First-principles data

1. bilayer of α-In2Se3-type In2S3 (fourfold side down) on α-In2Se3-type In2S3 (fourfold side up) midway between AcBbA BcCaB and AcBbA CaAbC stacking, under -2% biaxial strain, stacking listed bottom to top, anions in uppercase: optB86b-vdW (remark: not checked against measurements; a layer's own planes slip at some shifts, so it may keep its form only by symmetry) ΔE_stack vs. AcBbA BcCaB 17.47 meV per unit cell, vertical separation between the closest atomic planes of neighboring layers 3.099 angstrom